First-principles data

RaMg3Pb2 (C2/m) by DFT (r2SCAN) -> reflectance at 450 nm 56 %, reflectance at 550 nm 56 %, reflectance at 633 nm 54 %, reflectance at 650 nm 54 %